Simulation summary

Within LDA, ScInAlN3 [P3m1] (remark: without LO-TO splitting) is found to have a highest phonon wavenumber at q = 0 (without LO–TO splitting) of 677 1/cm.
Within GFN1-xTB (tight binding), Ge₂C₃ [R3m] is found to have a density of states within about 0.2 eV of the Fermi energy of 0.133 states/eV per atom.